DFT results

compound & case & functional & remark & result \\
\hline
amorphous ZrO2 & interstitial Ru, mean over sites, Fermi level at the valence band's top, against hcp Ru & r²SCAN & the same calculation in HSE06 failed its lab check; a learned potential made the glass & formation energy (charge +4) -4.03 eV; formation energy (charge +3) -3.04 eV; formation energy (charge +2) -1.49 eV; formation energy (charge +1) 1.10 eV; formation energy (charge 0) 3.73 eV \\
Al$_{25}$Hf$_{12.5}$O$_{62.5}$ glass (at.%) & lutetium at the hafnium position (LuHf), site average, E$_{F}$ = 0 at the VBM, chemical potentials from bulk hcp Lu and hcp Hf & r²SCAN & the same calculation in HSE06 failed its lab check; a learned potential made the glass & formation energy (charge 0) 2.34 eV; formation energy (charge -1) 2.62 eV \\
Sc$_{40}$O$_{60}$ glass (at.%) & niobium at the scandium position (NbSc), averaged over sites, E$_{F}$ = E$_{VBM}$, chemical potentials from bcc Nb and hcp Sc & r²SCAN & the same calculation in HSE06 failed its lab check; a learned potential made the glass & formation energy (charge +2) -2.27 eV; formation energy (charge +1) 0.64 eV; formation energy (charge 0) 4.06 eV; formation energy (charge -1) 7.88 eV \\
Si$_{36.36}$N$_{18.18}$O$_{45.45}$ glass (at.%) & fluorine at the oxygen position (FO), average over sites, Fermi level at the valence band maximum, referenced to the F$_{2}$ and O$_{2}$ molecules & r²SCAN & the same calculation in HSE06 failed its lab check in oxides; a learned potential made the glass & formation energy (charge +1) -0.35 eV; formation energy (charge 0) 1.90 eV; formation energy (charge -1) 4.85 eV \\
amorphous InGaZnO4 & In on Ga's site, mean over sites, Fermi level at the valence band's top, against tetragonal In and α-Ga & r²SCAN & the same calculation in HSE06 failed its lab check; a learned potential made the glass; only 1 of 6 sites gave a value & formation energy (charge -2) 6.76 eV \\
W$_{25}$O$_{75}$ glass (at.%) & hydrogen at the oxygen position (HO), average over sites, Fermi level at the valence band maximum, referenced to the H$_{2}$ and O$_{2}$ molecules & HSE06 & this method failed its lab check; a learned potential made the glass; the carrier often lies away from the defect & formation energy (charge -1) 7.24 eV \\
N$_{57.14}$Si$_{42.86}$ glass & iron in an interstitial position (Fe$_{\mathrm{i}}$), site-averaged, E$_{F}$ at the VBM, referenced to bcc Fe & r²SCAN & the same calculation in HSE06 failed its lab check in oxides; a learned potential made the glass & formation energy (charge +3) 0.76 eV; formation energy (charge +2) -0.10 eV; formation energy (charge +1) 0.84 eV; formation energy (charge 0) 2.74 eV \\
Ti$_{33.33}$O$_{66.67}$ glass (at.%) & fluorine at the oxygen position (FO), average over sites, Fermi level at the valence band maximum, referenced to the F$_{2}$ and O$_{2}$ molecules & HSE06 & this method failed its lab check; a learned potential made the glass; the carrier often lies away from the defect & formation energy (charge -1) 3.10 eV \\
In$_{40}$O$_{60}$ glass (at.%) & gallium at the indium position (GaIn), mean over sites, Fermi level at the valence band's top, against α-Ga and tetragonal In & r²SCAN & the same calculation in HSE06 failed its lab check; a learned potential made the glass & formation energy (charge +1) -0.42 eV; formation energy (charge 0) -0.37 eV \\
Al$_{40}$O$_{60}$ glass (at.%) & selenium at the oxygen position (SeO), ⟨E$_{f}$⟩ over sites, E$_{F}$ − E$_{VBM}$ = 0 eV, reservoirs: O$_{2}$ molecules and trigonal Se crystal & r²SCAN & the same calculation in HSE06 failed its lab check; a learned potential made the glass & formation energy (charge +2) 3.72 eV; formation energy (charge +1) 4.73 eV; formation energy (charge 0) 5.64 eV; formation energy (charge -1) 10.33 eV \\
La$_{18.18}$Si$_{18.18}$O$_{63.64}$ glass (at.%) & aluminum in an interstitial position (Al$_{\mathrm{i}}$), site-mean value, electron chemical potential at the VBM, atomic chemical potential from face-centered cubic Al & r²SCAN & the same calculation in HSE06 failed its lab check; a learned potential made the glass & formation energy (charge +3) -8.61 eV; formation energy (charge +2) -5.14 eV; formation energy (charge +1) -2.08 eV \\
Ga$_{40}$O$_{60}$ glass (at.%) & hydrogen in an interstitial position (H$_{\mathrm{i}}$), average over sites, Fermi level at the valence band maximum, referenced to the H$_{2}$ molecule & HSE06 & this method failed its lab check; a learned potential made the glass & formation energy (charge +1) -3.37 eV; formation energy (charge -1) 4.38 eV \\